First-principles data

Calculations on the (112̄0) facet of As₂Cs₃Na₂Rb [#156] (thickness t = 13.5 Å) with WC yield an ionisation energy of 1.65 eV.